## tetragonal NaBiSn2O6 [P4/mmm, no. 123]
SevenNet-l3i5+D3(BJ) (machine-learned potential) results
VRH shear modulus G: 71.73 GPa
E_VRH: 186.1 GPa
elastic stiffness constant C11: 267.6 GPa
elastic stiffness constant C12: 82.61 GPa
elastic stiffness constant C13: 95.52 GPa
elastic stiffness constant C33: 296.5 GPa

## orthorhombic BaMgZnGa2 [F222, no. 22]
MACE-MPA-0 (machine-learned potential) results
VRH shear modulus G: 22.67 GPa
E_VRH: 56.34 GPa
highest zone-center phonon frequency of the computed cell: 221.7 1/cm
energy difference ΔE with respect to the I-4m2 ordered configuration: -3.719 meV atom⁻¹
ν_VRH: 0.243
polycrystalline longitudinal sound velocity: 3.663 km s⁻¹

## CrRu2MgZn [Pmmn]
PET-OMat-S (machine-learned potential) results
VRH shear modulus G: 69.81 GPa
E_VRH: 175.1 GPa
ν_VRH: 0.254
polycrystalline longitudinal sound velocity: 5.175 km s⁻¹
polycrystalline transverse sound velocity: 2.971 km s⁻¹
Debye temperature from elastic wave velocities: 403.5 K

## monoclinic MgZn3TeSe3 [Cm, no. 8]
PET-OMAD-S (machine-learned potential) results
VRH shear modulus G: 21.05 GPa
E_VRH: 55.76 GPa
ν_VRH: 0.324
polycrystalline longitudinal sound velocity: 4.062 km s⁻¹
polycrystalline transverse sound velocity: 2.071 km s⁻¹
Debye temperature from elastic wave velocities: 237.1 K

## monoclinic CoAg2Cu2Al5 [Cm, no. 8]
PET-OMat-S (machine-learned potential) results
VRH shear modulus G: 49.09 GPa
E_VRH: 126.4 GPa
ν_VRH: 0.287
polycrystalline longitudinal sound velocity: 5.300 km s⁻¹
polycrystalline transverse sound velocity: 2.895 km s⁻¹
Debye temperature from elastic wave velocities: 387.9 K

## Cd7S5Se2 [C2/m]
MACE-MPA-0 (machine-learned potential) results
VRH shear modulus G: 29.19 GPa
E_VRH: 76.11 GPa
ν_VRH: 0.304
polycrystalline longitudinal sound velocity: 4.141 km s⁻¹
polycrystalline transverse sound velocity: 2.198 km s⁻¹
Debye temperature from elastic wave velocities: 262.2 K

## hexagonal Co6TaSi4 [P-6m2, no. 187]
PET-OMat-S (machine-learned potential) results
VRH shear modulus G: 109.4 GPa
E_VRH: 281.0 GPa
elastic stiffness constant C11: 342.9 GPa
elastic stiffness constant C12: 150.0 GPa
elastic stiffness constant C13: 151.1 GPa
elastic stiffness constant C33: 363.5 GPa

## triclinic Cs2CaSnO4 [P-1, no. 2], P-1 configuration
SevenNet-l3i5 (machine-learned potential) results
VRH shear modulus G: 36.07 GPa
E_VRH: 92.35 GPa
highest zone-center phonon frequency of the computed cell: 494.2 1/cm
energy difference ΔE with respect to the P2/m ordered configuration: -13.10 meV atom⁻¹
ν_VRH: 0.280
polycrystalline longitudinal sound velocity: 4.584 km s⁻¹

## monoclinic HfSn2PtSe8 [P2/m, no. 10]
vdW-DF2 results
VRH shear modulus G: 12.29 GPa
E_VRH: 31.89 GPa
ν_VRH: 0.297

## NiCrSb2 [P63/mmc]
MACE-MPA-0 (machine-learned potential) results
remark: not the ground state
VRH shear modulus G: 29.49 GPa
E_VRH: 75.82 GPa
elastic stiffness constant C11: 90.83 GPa
elastic stiffness constant C12: 38.76 GPa
elastic stiffness constant C13: 45.17 GPa
elastic stiffness constant C33: 90.99 GPa

## tetragonal Y2P [P4/nmm, no. 129]
PET-MAD-S 1.6 (machine-learned potential) results
VRH shear modulus G: 48.50 GPa
E_VRH: 118.2 GPa
elastic stiffness constant C11: 115.4 GPa
elastic stiffness constant C12: 47.55 GPa
elastic stiffness constant C13: 35.61 GPa
elastic stiffness constant C33: 165.1 GPa

## Y2Co4In3 [P-3m1]
PET-OMat-S (machine-learned potential) results
VRH shear modulus G: 28.72 GPa
E_VRH: 78.02 GPa
elastic stiffness constant C11: 163.6 GPa
elastic stiffness constant C12: 72.31 GPa
elastic stiffness constant C13: 48.37 GPa
elastic stiffness constant C33: 161.8 GPa

## tetragonal HfZrN2O [I4mm, no. 107]
SevenNet-0+D3(BJ) (machine-learned potential) results
VRH shear modulus G: 24.56 GPa
E_VRH: 69.41 GPa
elastic stiffness constant C11: 142.2 GPa
elastic stiffness constant C12: 112.1 GPa
elastic stiffness constant C13: 123.4 GPa
elastic stiffness constant C33: 246.8 GPa

## cubic SnSTe [F-43m, no. 216]
HSE06 results
VRH shear modulus G: 21.04 GPa
E_VRH: 52.82 GPa
elastic stiffness constant C11: 56.58 GPa
elastic stiffness constant C12: 25.69 GPa
elastic stiffness constant C44: 25.88 GPa
ν_VRH: 0.255

## cubic CsTaCl6 [F-43m, no. 216]
PET-OMat-S (machine-learned potential) results
VRH shear modulus G: 1.21 GPa
E_VRH: 3.34 GPa
elastic stiffness constant C11: 5.34 GPa
elastic stiffness constant C12: 3.93 GPa
elastic stiffness constant C44: 1.74 GPa
ν_VRH: 0.373

## tetragonal CS2 [P42/mnm, no. 136]
LDA results
VRH shear modulus G: 2.76 GPa
E_VRH: 7.52 GPa
elastic stiffness constant C11: 9.75 GPa
elastic stiffness constant C12: 8.28 GPa
elastic stiffness constant C13: 8.35 GPa